When Ru impurity in TiSi$_2$ in Cmcm (element-rich limits at μ$_i$ = μ$_i$(pure element) or where a vacancy formation energy reaches zero, other compounds neglected) is calculated with DFT-r2SCAN (remark: not checked against measurements), the equilibrium E$_a$ for interstitial diffusion from the ground-state site, Ti-rich is 4.86 eV and the equilibrium E$_a$ for interstitial diffusion from the ground-state site, Si-rich is 4.15 eV. When the homogeneous gas-phase protolytic reaction between RhCl3 and HBr producing RhBrCl2 and HCl is calculated with ωB97M-V//ωB97X-D3(BJ) (remark: this method missed its lab check on activation energies; the saddle lies below the separated products; a ground state's spin is unsure), the enthalpy of the singlet transition state relative to the separated reactants at 298 K is -24.9 kJ mol⁻¹. We ran HSE06 on r2SCAN+rVV10 geometries on layered hexagonal GaN alloyed with Zn and Sn (16.7% and 16.7% of the cation sublattice, respectively), flat layers imposed (0 GPa, Ga$_{32}$Zn$_8$Sn$_8$N$_{48}$ quasirandom supercell, single configuration) (remark: this method missed its lab check) and found that its theoretical bandgap energy (counting any defect levels) is 1.56 eV. When the recoil ejection of Cl from the surface of initially bare Ge(100), with buckled dimers (p(2×2)), then modified (added HCl: 6.3 per nm²) (kick along the outward normal to the Cl atom, which has 1 Cl-Ge bond to the surface and is outermost, 1.28 nm² cell at 0 K, one trajectory after a recoil of 4.796 eV) is calculated with r2SCAN molecular dynamics, the E$_⊥$(Cl) at t = 10.31 fs is 3.96 eV, the E$_⊥$(Cl) at t = 22.77 fs is 2.71 eV, the E$_⊥$(Cl) at t = 38.17 fs is 1.70 eV, the E$_⊥$(Cl) at t = 55.77 fs is 1.09 eV, the E$_⊥$(Cl) at t = 77.77 fs is 0.71 eV and the E$_⊥$(Cl) at t = 106.37 fs is 0.49 eV. When the recoil ejection of O from the surface of Ir(111), with a quarter layer of O in fcc hollows (2×2) (O knocked outward at 0° to the surface normal, no atom higher, 3 O-Ir bonds to the substrate, 1.02 nm² supercell at 0 K) is calculated with r2SCAN molecular dynamics (remark: this method missed its lab check on differences between elements' cohesive energies; from the kinematics of one elastic head-on hit from behind, so not a sputtering threshold), the lowest helium-ion bombardment energy capable of producing the threshold recoil is 7.54 eV, the lowest neon-ion bombardment energy capable of producing the threshold recoil is 4.89 eV, the lowest argon-ion bombardment energy capable of producing the threshold recoil is 5.91 eV, the lowest krypton-ion bombardment energy capable of producing the threshold recoil is 8.97 eV, the lowest xenon-ion bombardment energy capable of producing the threshold recoil is 12.5 eV and the electron beam energy at the knock-on threshold is 34.1 keV. When an O atom (bonded to 2 In and 1 Ga; 3.87 Å from the defect) (the higher in shift of 2 such) at interstitial H (charge +1; as a hydroxyl; nearest metals In at 2.5 Å, In at 2.6 Å, In at 2.7 Å, In at 2.7 Å and Ga at 3.2 Å) in In-Ga-O in the amorphous phase (In:Ga at. ratio 2:1) is calculated with DFT-r2SCAN (remark: not checked against measurements; a learned potential made the glass; without the cell's charged background, about 0.2 eV higher per unit of positive charge; with the core hole its sign may differ), the initial-state O 1s core-level shift (CLS) from the mean O binding energy in the defect-free film is 0.14 eV and the O 1s BE shift (initial state only, same atom, defective minus pristine) is 0.18 eV. When a polar o-phase (Pca21) Hf$_{0.5}$Zr$_{0.5}$O$_2$ (100) film with 6 layers of metal ions and vacuum on both sides (polar c axis, alternate Hf and Zr layers, 1 × 2 in-plane cell, bare surfaces, 2 Nd-for-Hf substitution and 1 O vacancy per 51 Å² cell, dopants in the outermost cation plane at the face that had the lower vacuum level before doping) is calculated with r2SCAN on r2SCAN+rVV10 geometries (remark: the same calculation in r2SCAN+rVV10 missed its lab check; the doped film is only metastable; the doped film is only metastable with the dopants in the middle), the energy of segregation from the centre of the film (negative if favourable) is -0.914 eV per Nd. When a polar o-phase (Pca21) Hf$_{0.5}$Zr$_{0.5}$O$_2$ (101) film with 8 layers of metal ions and vacuum on both sides (polar axis c, Hf and Zr in alternate planes, with 1 × (3 O replaced by 2 N) on each face per 37 Å² cell, faces named by its polarization as cut) is calculated with r2SCAN+rVV10 (remark: not checked against measurements; the film left that phase as it relaxed, and what it became depends on the search), the excess normal force per unit width per face along the 5.04 Å cell edge (positive in tension) is -3.36 N/m, the half the slab's total excess 2D stress perpendicular to the 5.04 Å lattice vector (tensile positive) is 6.87 N/m and the per-face excess shear stress magnitude along the 5.04 Å cell vector is 0.08 N/m.